{"formula": "Y2VO4(AsO4)", "sg": "I-4m2", "case": "holes", "xc": "HSE06 + SOC", "Seebeck coefficient α for a doping density of 1e+18/cm³ at 600 K [uV/K]": 816, "Seebeck coefficient α for a doping density of 1e+19/cm³ at 600 K [uV/K]": 618, "Seebeck coefficient α for a doping density of 1e+20/cm³ at 600 K [uV/K]": 421, "Seebeck coefficient α for a doping density of 1e+21/cm³ at 600 K [uV/K]": 235}
{"formula": "silver mercury tin selenide Ag₄Hg₃Sn₂Se₉", "sg": "P1, no. 1", "case": "holes in the valence band", "xc": "r2SCAN + SOC", "remark": "The undoped crystal's own electrons and holes change the coefficient by 10 μV/K or more up to 10¹⁸ per cm³ at 600 K and up to 10¹⁹ at 900 K, and the second set's often at heavier doping and lower temperature too. Those values, of which some even have their sign reversed, hang on the gap, and on giving electrons and holes the same relaxation time. r2SCAN usually makes a gap too narrow. HSE06 gives these bands a gap of 0.95 eV", "Seebeck coefficient α for a doping density of 1e+18/cm³ at 600 K [uV/K]": 348, "Seebeck coefficient α for a doping density of 1e+19/cm³ at 600 K [uV/K]": 450, "Seebeck coefficient α for a doping density of 1e+20/cm³ at 600 K [uV/K]": 266, "Seebeck coefficient α for a doping density of 1e+21/cm³ at 600 K [uV/K]": 118}
{"formula": "tristrontium dibismuthide (Sr₃Bi₂)", "sg": "R-3, no. 148", "case": "electron carriers", "xc": "r2SCAN + SOC", "remark": "The undoped crystal's own electrons and holes change the coefficient by 10 μV/K or more up to 10¹⁸ per cm³ at 300 K, up to 10¹⁹ at 600 K and up to 10²⁰ at 900 K, and the second set's often at heavier doping and lower temperature too. Those values, of which some even have their sign reversed, hang on the gap, and on giving electrons and holes the same relaxation time. r2SCAN usually makes a gap too narrow. HSE06 gives these bands a gap of 0.25 eV", "Seebeck coefficient α for a doping density of 1e+18/cm³ at 600 K [uV/K]": 53, "Seebeck coefficient α for a doping density of 1e+19/cm³ at 600 K [uV/K]": -143, "Seebeck coefficient α for a doping density of 1e+20/cm³ at 600 K [uV/K]": -132, "Seebeck coefficient α for a doping density of 1e+21/cm³ at 600 K [uV/K]": -57}
{"formula": "rosiaite (lead metaantimonate)", "case": "holes in the valence band", "xc": "r2SCAN + SOC", "Seebeck coefficient α for a doping density of 1e+18/cm³ at 600 K [uV/K]": 610, "Seebeck coefficient α for a doping density of 1e+19/cm³ at 600 K [uV/K]": 412, "Seebeck coefficient α for a doping density of 1e+20/cm³ at 600 K [uV/K]": 224, "Seebeck coefficient α for a doping density of 1e+21/cm³ at 600 K [uV/K]": 96}